WPt5 [Cmmm] / HISS / density of states N(E) averaged over approximately EF ± 0.2 eV: 0.556 states/eV per atom
(110) CsCl-type ScZn surface, thickness t = 11.7 Å / hybrid DFT (HSE06) / density of states N(E) averaged over approximately EF ± 0.2 eV: 0.630 states/eV per atom
monoclinic SnSb₃Te₆ [Cm, monoclinic], ultrathin sheet, 1 monolayer / rVV10 / density of states N(E) averaged over approximately EF ± 0.2 eV: 0.442 states/eV per atom
monoclinic PtTa₂S₆ [C2/m, monoclinic], ultrathin sheet, 2L / rVV10 / density of states N(E) averaged over approximately EF ± 0.2 eV: 0.132 states/eV per atom